DFT results

AlBN2 in P3m1, at p = 4 GPa / DFT (LDA) / average volume per atom: 8 Å³ per atom
Hg2WO4 in C2/c / AM05 / theoretical bandgap energy: 1.6 eV
HfWN2 in P-6 / PW91 / DOS within ~0.4 eV of EF: 0.159 states/eV per atom
ordered Sn0.5Ge0.5O, two-dimensional (2D) nanosheet, uniaxial strain of -1.2% parallel to the shortest primitive vector / HSEsol / theoretical bandgap energy: 3.8 eV
LiZn13 in Fm-3c / BLYP / DOS within ~0.4 eV of EF: 0.146 states/eV per atom
ScPO4 in I-4 / DFT-r2SCAN (remark: doubtful) / electron band mass: 0.68 m_e
TlBiCr2O6 in Pmm2 / TPSS / DOS within ~0.2 eV of EF: 0.376 states/eV per atom / spin polarization around the Fermi energy: 100 % / maximum local spin moment: 2.009 μB
NbTiSi4 in F222 / DFT-PBE / theoretical density: 4.846 g/cm3 / nearest-neighbor distance averaged over all atoms: 2.549 Å / lattice parameter along the a axis: 4.823 Å / unit-cell edge length b: 8.343 Å / unit cell dimension c: 8.621 Å / average of the 10 shortest interatomic distances from the Nb site: 2.707 Å
Cd2Be3S4Te in R3m / DFT-PBE / DOS within ~0.2 eV of EF: 0.090 states/eV per atom
AlGaZnO4 in Imma / mBJ / theoretical bandgap energy: 5.1 eV
Ca2Br3Cl in Pm / MACE-MPA-0 (machine-learned potential) / average volume per atom: 33 Å³ per atom
LuIn2Ga in P4/mmm, +1.6% [100] uniaxial strain / RPBE (remark: doubtful) / ΔE vs. the undeformed cell: 1.388 meV atom⁻¹
TiCoCuNi in P4mm / PET-OMat-S (machine-learned potential) / average volume per atom: 12 Å³ per atom
CdSnCu2Se4 in C2 / revPBE / DOS within ~0.4 eV of EF: 0.466 states/eV per atom
SnGeSi2O8 in P1, (001) in-plane biaxial strain of -1.2% / DFT-PBEsol / lattice parameter along the a axis: 4.977 Å / unit-cell edge length b: 4.980 Å / unit cell dimension c: 7.324 Å / theoretical density: 3.435 g/cm3 / nearest-neighbor distance averaged over all atoms: 1.685 Å / distance from oxygen to the closest atom in its first coordination shell: 1.620 Å
ordered Ga0.5Al0.5N in R3m, (11-20) in-plane biaxial strain of +3% / DFT-r2SCAN (remark: without LO-TO splitting) / highest-frequency Γ mode without LO–TO splitting: 674 cm^-1